Computed values

Calculations on ScGaAl2O6 (space group R3, no. 146) with r2SCAN+rVV10 (remark: doubtful) yield a hole mass (harmonic mean over directions) of 4.375 m_e.
With r2SCAN+D3(BJ)-ATM, we obtain for a sheet of 3R-WS2 (space group R3m) (3 layers) a cleavage energy of 0.33 J/m².
With PBE+D3(BJ), we obtain for a 2D sheet of WO2 (space group R3m, no. 160) (thickness 1 layer) an energy of formation of -1.84 eV per atom.
With HSE06@PBE, we obtain for a 2D sheet of HfSSe (space group P2/m, no. 10) (thickness 1 layer) an ionization potential of 6.19 eV.
With MACE-MPA-0 (machine-learned potential), we obtain for Ba2ZrTiO6 (space group P4/mmm, no. 123) an energy of formation of -3.29 eV per atom.
With LDA, we obtain for a (11-20) slab of AlBN2 (space group P3m1, no. 156) (film 4.3 angstroms in thickness) (remark: doubtful: it includes the strain energy of another functional's geometry) a surface energy of 1.79 J/m².
Calculations on a neutral S-on-Na antisite (site 2 of 2) in beta-NaS (space group P6_3/mmc, no. 194) (32 atoms per supercell) with PBE+D3(BJ) yield a net spin moment of the cell of 0.998 μB and a largest spin moment on one atom of 0.187 μB.
Calculations on cubic RbMgH3 with PBEsol yield a lattice constant a of 4.066 Å, a density of 2.786 g/cm³, a mean distance to the nearest neighbour of 2.202 Å and a mean distance from Mg to its 6 nearest neighbours of 2.033 Å.